DFT-LDA gives the (100) surface of CaPtH4 (space group Immm) (11.6 Å film) (remark: doubtful: it includes the strain energy of another functional's geometry) a surface formation energy of 0.72 J m⁻².
TASK predicts that a neutral Tl vacancy in LiTl2GaF6 (space group P-3m1) (30-atom cell) has a total magnetization of the cell of 1 μB and a maximum spin magnetic moment on a single atom of 0.500 μB.
HSE06 hybrid DFT predicts that a neutral Sc-on-Sr antisite in SrSc2In3 (space group P4/mmm) (24-atom cell) has a DOS within ~0.4 eV of EF of 0.531 states/eV per atom.
DFT (PBEsol) gives the (11-20) surface of PtAg₂Cu₄ intermetallic (space group R3m) (t_film = 5.4 Å) a work function Φ of 4.58 eV.
DFT-LDA predicts that the (001) surface of scandium tungsten carbide Sc₂W₂C₃ (space group C2/m) (t_film = 10.3 Å) has a work function Φ of 4.58 eV.
DFT (PBEsol) predicts that Sc₂Zn intermetallic (space group I4/mmm) has a min. optical phonon freq. at Γ (imag. as negative) of 161.5 cm^-1.
r2SCAN meta-GGA gives Ca₃Sn intermetallic (space group P6₃/mmc) a volume per atom of 31.2 Å3/atom.
r²SCAN+rVV10 gives the (001) surface of MnB (space group Cmcm) (17.6 Å film) a DOS within ~0.2 eV of EF of 0.337 states/eV per atom, an electron spin polarization in an energy window around EF of 2.30 % and a maximum spin magnetic moment on a single atom of 3.099 μB.